When BN4SbSi in R3, #146 is calculated with r²SCAN, the electron effective mass is 0.64 electron masses.

We ran PBEsol on Pb2GeSn in P-4m2 and found that its elastic constant C13 is 30.88 GPa, its elastic constant C33 is 51.77 GPa, its elastic constant C44 is 21.39 GPa, its Poisson's ratio (Hill average) is 0.315, its longitudinal speed of sound in a polycrystal is 2.862 km/s and its transverse speed of sound in a polycrystal is 1.488 km/s.